Formula; Space group; Theory; Result
YCuSi; P6₃/mmc, hexagonal; r2SCAN meta-GGA; "Y phonon band center 134 cm-1; Cu phonon band center 155 cm-1; Si phonon band center 272 cm-1"
Mg₂NiH₄; C2/c, monoclinic; r2SCAN meta-GGA; "Mg phonon band center 224 cm-1; Ni phonon band center 197 cm-1; H phonon band center 1032 cm-1"